* a Ga vacancy near the interface of amorphous SiO2 on amorphous InGaZnO4 (model 2), 2.4 Å into the amorphous InGaZnO4 from interface 1: TASK (remark: one site in one model; the defect moves or rebonds away from this site; includes a wider rearrangement of the stack; the same calculation in HSE06 missed its lab check) ε(+1/-1) − E_VBM, a-InGaZnO4 1.22 eV, ε(-1/-3) − E_VBM, a-InGaZnO4 1.10 eV
* the gas-phase dissociative ionization e⁻ + GaFI → GaF⁺ + I + 2 e⁻: CCSD(T)//ωB97X-D3(BJ) (remark: not checked against measurements) 0 K thermochemical threshold energy 11.27 eV
* wurtzite AlN with Mg on 12.5% of the cation sites and Zr on 12.5% of the cation sites, with the dopants confined to every second basal plane, stress-free, Al36Mg6Zr6N48 cell: r2SCAN+rVV10 mean Bader charge on Al atoms 2.49 e, mean Bader charge on Mg atoms 1.69 e, mean Bader charge on Zr atoms 2.29 e, mean Bader charge on N atoms -2.37 e
* reaction Ti(CH3)2Cp2(g) + 2 SiH4(g) → TiSi2(s) + 6 C2H4(g): optB88-vdW//rev-vdW-DF2 (remark: this method missed its lab check, putting depositions too far uphill) E_elec(products) − E_elec(reactants) 0.92 eV, ΔG_rxn (200 °C, each gas at 1 bar) -1.13 eV, ΔG_rxn (300 °C, each gas at 1 bar) -1.63 eV, ΔG_rxn (400 °C, each gas at 1 bar) -2.12 eV
* bare RuAl(110), surface Al atom (bonded to 6 Ru and 3 Al, and to O of the adsorbate; level with the adsorbate-free surface's top heavy atom) beside reacted N2O (split into N2 (on Ru) and O (on Al and Ru)), coverage 1.00 per nm²: RPBE ΔSCF on r2SCAN+rVV10 geometries (remark: its lab check passed, but had no case like this; other products may be lower) Al 2p3/2 binding energy shift relative to the substrate peak 0.43 eV
* HfC (Fm-3m), H trapped at a vacancy of Hf, H next to 5 Hf, host C displaced off the lattice sites: r2SCAN H LVM energy (lowest of 3 modes, fixed host) 85 meV, H vibrational energy ħω (middle of three modes, frozen host lattice) 88 meV, vibrational quantum hν of H in a rigid host (stiffest of three modes) 133 meV
* free-standing (100) slab of polar orthorhombic (Pca21) Hf0.5Zr0.5O2 with 6 cation layers, spontaneous polarization along c, Hf/Zr/Hf/Zr plane sequence, top and bottom surfaces each with 3 H2O added per 26 Å²: LDA on r2SCAN+rVV10 geometries (remark: the same calculation in r2SCAN+rVV10 missed its lab check) γ_surf (mean of both faces, relative to the crystal and free H2O at 0 K) -1.1 J m⁻², adsorption energy per H2O relative to the bare film (negative if favorable) -1.529 eV
* MoSi2 (I4/mmm, No. 139), randomly distributed Mo vacancies, concentration 37% on the molybdenum sublattice, 12.2 per 100 sites overall, frozen ions, orientationally averaged: PBEsol + Kubo-Greenwood (remark: not checked against measurements; the true value may be far higher, owing to localization; the host has few or slow carriers, so it may be off severalfold; many defects may have changed form on relaxing) ρ_res 413 μΩ-cm, residual electrical resistivity normalized by defect concentration 34 μΩ cm per % of sites
* tetragonal HfO2 in P42/nmc with non-compensating O vacancies at 3.12% of the O sites, epitaxially matched to polar-phase (111) at +2% in-plane biaxial strain, oriented to minimize its own energy, Hf32O62 cell: LDA (remark: not checked against measurements; the tetragonal cell is distorted, and is tetragonal only on average) shortest cell edge in the pseudocubic setting 5.013 Å, intermediate pseudocubic lattice parameter 5.038 Å, longest pseudocubic lattice constant 5.143 Å
* clean (100)-oriented TiN surface, reaction Mo(NtBu)2(NMe2)2 → Mo(NtBu)2(NMe2)* + NMe2* (Mo(NtBu)2(NMe2)2 = bis(tert-butylimido)bis(dimethylamido)molybdenum) at a full inhibitor layer of aniline (bound by aniline → C6H6N* + ½ H2; 4.5 per nm²), at a gas pressure of 10 Pa, in a 1.78 nm² simulation cell: transition-state theory on r2SCAN+rVV10 (remark: not checked against measurements; from a constrained structure, not a true saddle; its electronic state is in doubt; with estimated vibrations) Arrhenius activation energy Ea with the adsorbed state as initial state, T = 250 °C 5.44 eV, log10 A (s⁻¹), reaction from the adsorbed state, 250 °C 8.6, decadic logarithm of the rate coefficient in s⁻¹ for reaction out of the adsorbed state at 250 °C -43.9
* Mo (Im-3m), Ir on Mo's site at the coherent twin boundary on (112): RPBE on r2SCAN geometries (remark: not checked against measurements) segregation energy at the site closest to the fault plane (negative = bound) -0.534 eV, minimum segregation energy among sites near the fault, negative if attractive -0.554 eV
* InGaZnO4 (amorphous, low density, 5.24 g/cm³), Zn atom (bonded to 5 O; 3.54 Å from the defect) at an O vacancy holding two H (charge 0; as two H on metals; the missing O was bonded to 2 Ga and 2 Zn; nearest metals Ga at 1.8 Å, Zn at 2.1 Å, Ga at 2.7 Å, Zn at 2.7 Å and Zn at 3.6 Å): LAK on r2SCAN geometries (remark: such values missed their lab check; a learned potential made the glass; includes a lasting rearrangement of the glass) ⁶⁷Zn C_Q 20.5 MHz